Computed values

With r2SCAN, we obtain for the (001) AlPS2Se2 surface (space group C2) a surface energy of 0.04 J/m2.

With r2SCAN, we obtain for the (110) H8La3Th surface (space group Pm-3m) a surface energy of 1.06 J/m2.

Calculations on the (01-15) C3Ga2Zr5 surface (space group R-3m) with r2SCAN yield a surface energy of 1.97 J/m2.

Calculations on the (101) Co7Fe3 surface (space group C2/m) with r2SCAN yield a surface energy of 2.53 J/m2.

Calculations on the (001) CuLaNb2O7 surface (space group I-4m2) with r2SCAN yield a surface energy of 0.32 J/m2.

With r2SCAN, we obtain for the (100) CoFePd6 surface (space group P4/mmm) a surface energy of 1.75 J/m2.

With r2SCAN, we obtain for the (112) surface of MoMn2B4 (space group Immm) a surface energy of 1.98 J/m2.

Calculations on the (110) Cl3RbSr surface (space group Pm-3m) with r2SCAN+rVV10 (remark: perhaps lowered by a distortion) yield a surface energy of 0.23 J/m2.

Calculations on the (121) orthorhombic perovskite scandium orthoaluminate surface with r2SCAN yield a surface energy of 1.67 J/m2.

With r2SCAN, we obtain for the (100) GeHgK2Se4 surface (space group I-42m) a surface energy of 0.23 J/m2.

With r2SCAN, we obtain for the (132) LaO11Ta3Zr surface (space group C2) a surface energy of 1.23 J/m2.

Calculations on the (321) surface of Ti6IrGa (space group Pm-3) with r2SCAN yield a surface energy of 2.09 J/m2.

Calculations on a (20-23) slab of PbTe (lead monotelluride) (space group P6_3/mmc) with r2SCAN+rVV10 yield a surface energy of 0.37 J/m2.

Calculations on the (201) AlAsIn2Se3 surface (space group Cm) with r2SCAN+rVV10 yield a surface energy of 0.60 J/m2.

Calculations on the (011) SiTaTi surface (space group Fddd) with r2SCAN yield a surface energy of 2.36 J/m2.

With r2SCAN, we obtain for the (210) AlBa3F9 surface (space group Pnma) a surface energy of 0.44 J/m2.

With r2SCAN, we obtain for the (211) Si4Ti5 surface (space group P4_12_12) a surface energy of 2.18 J/m2.

With r2SCAN, we obtain for the (021) CoHf5 surface (space group Cmcm) (non-spin-polarized) a surface energy of 2.12 J/m2.

With r2SCAN, we obtain for the (10-10) Ga2NTi6 surface (space group P-3m1) a surface energy of 1.89 J/m2.

With r2SCAN, we obtain for the (10-11) Ge3Y5 surface (space group P6_3/mcm) a surface energy of 1.35 J/m2.

Calculations on the (111) surface of Fe10AlB3 (space group Fm-3m) with r2SCAN yield a surface energy of 2.35 J/m2.

With r2SCAN, we obtain for the (30-31) Ni3Ti7 surface (space group P6_3mc) (non-spin-polarized) a surface energy of 2.03 J/m2.

With r2SCAN, we obtain for the (101) SiTi2 surface (space group I4/mcm) a surface energy of 2.26 J/m2.

Calculations on the (101) As3CaNi4 surface (space group Pnma) (non-spin-polarized) with r2SCAN yield a surface energy of 0.91 J/m2.

With r2SCAN, we obtain for the (14-50) alpha-trilithium hexahydroaluminate surface a surface energy of 0.49 J/m2.

Calculations on the (110) Sb2SiZn surface (space group I-42d) with r2SCAN+rVV10 yield a surface energy of 0.75 J/m2.

With r2SCAN+rVV10, we obtain for the (110) surface of Cd2Pb2As3P (space group C2) a surface energy of 0.57 J/m2.

Calculations on the (100) NiSn3Y surface (space group Pbcm) (non-spin-polarized) with r2SCAN yield a surface energy of 1.01 J/m2.

With r2SCAN+rVV10, we obtain for the (100) γ-calcium orthosilicate surface a surface energy of 1.21 J/m2.

Calculations on the (116) surface of GdNi2P2 (space group I4/mmm) with r2SCAN yield a surface energy of 1.26 J/m2.

With r2SCAN, we obtain for the (110) Ni5Sc4Ti surface (space group P4/mmm) (non-spin-polarized) a surface energy of 1.47 J/m2.

Calculations on the (101) surface of Sm2Pt3Ge5 (space group Ibam) with r2SCAN yield a surface energy of 0.91 J/m2.